Simulation summary

HSE06 gives a Ga atom (bonded to 5 O at 1.95 to 2.23 Å and 1 Ga at 2.61 Å; 1.9 Å from the defect's centre; 2.1 Å into the β-Ga2O3 from the interface) at an O vacancy (charge 0; 0.8 Å into the β-Ga2O3 from the interface) in a stack of amorphous-Al2O3/β-Ga2O3(-201) stack (remark: one small model of the interface; the glass has partly ordered) an IAO atomic charge of gallium in the electronic ground state of 0.89 e.